[PBEsol] B1 CdO, (001) surface plane, 11.8 Å slab: DOS within ~0.2 eV of EF = 0.059 states/eV per atom
[PBE+D3(BJ)] BiPbAg₂Li₄ in R3m, (112̄0) surface plane, 9.4 Å slab (remark: doubtful): DOS within ~0.2 eV of EF = 0.255 states/eV per atom
[PBE] Sn₂CuAu in P3̄m1, (101̄0) surface plane, 14.7 Å slab (remark: doubtful): DOS within ~0.2 eV of EF = 0.393 states/eV per atom
[RPBE] rock-salt HfN, (001) surface plane, 13.5 Å slab: DOS within ~0.2 eV of EF = 0.266 states/eV per atom